Computed values

* orthorhombic SiSe₂ (space group Ibam), Ir substitutional on Si, 1/12 substitution: r2SCAN meta-GGA net spin moment of the cell 1 μB, largest spin moment on one atom 0.433 μB
* orthorhombic ZrMoN₂ (space group Pnma), (010) facet, 6.1 Å thick layer: DFT (PBEsol) work function 3.72 eV
* tetragonal Co₈Ni (space group I4/mmm), neutral vacant Co site (next to 11 Co and 1 Ni), supercell size: 27 atoms, chemical potential limit: Ni-rich: PET-OMat-S (machine-learned potential) formation energy 1.69 eV
* tetragonal Au₂AgZn (space group P4/mmm), (110) facet, 6.3 Å thick layer: HSE06 hybrid DFT (remark: doubtful) density of states within about 0.2 eV of the Fermi level 0.218 states/eV per atom
* tetragonal TiTaMo₂ (space group P4/mmm), Sc substitutional on Ta, 1/8 substitution: r2SCAN meta-GGA lattice constant a 4.517 Å, lattice constant c 3.192 Å, mean distance from the doped site to its 8 nearest neighbours 2.814 Å, change in volume per atom 0.531 %
* SrV2O6 (space group C2/c), (001) surface, 8.4 Å film: DFT (PBEsol) calculated band gap 2.72 eV
* Ni2AlP (space group P21/c), (010) surface, 8.2 Å film: HISS density of states within about 0.2 eV of the Fermi level 0.246 states/eV per atom
* Pd3As (space group P1): r2SCAN meta-GGA lattice constant a 4.839 Å, lattice constant b 7.514 Å, lattice constant c 7.514 Å
* SrCuMnTe3 (space group P21/m), (001) surface, 9.0 Å film: HISS calculated band gap 0.00 eV
* monoclinic KHgSe (space group C2/m), (001) facet, 7.2 Å thick layer: r2SCAN meta-GGA electron affinity 2.31 eV
* trigonal ordered SnS₁.₂Se₀.₈ (space group P-3m1), neutral vacant S site (site 1 of 3), vs. pure elements, 45 atoms/cell: r2SCAN-L (remark: doubtful: it includes the strain energy of another functional's geometry) formation energy 1.43 eV
* tetragonal Ir₈Pt (space group I4/mmm), (101) facet, 3.5 Å thick layer: DFT (PBEsol) density of states within about 0.2 eV of the Fermi level 1.562 states/eV per atom
* tetragonal CaMgNiGe₂ (space group I-4m2), Sc substitutional on Ca, 1/5 substitution: WC density of states within about 0.4 eV of the Fermi level 0.405 states/eV per atom
* orthorhombic CsHg₂InTe₄ (space group I222), neutral Hg interstitial, periodic cell with 32 atoms: DD-RSH-CAM calculated widest gap near the Fermi level 2.593 eV, calculated gap between filled and empty levels 2.593 eV
* cubic Y₄Sn₃ (space group I-43d): r2SCAN+SOC density of states within about 0.4 eV of the Fermi level 0.483 states/eV per atom
* tetragonal Mg₉InSn₂ (space group P4/mmm), Zn substitutional on In, 1/4 substitution: PET-OMat-S (machine-learned potential) substitution energy 0.20 eV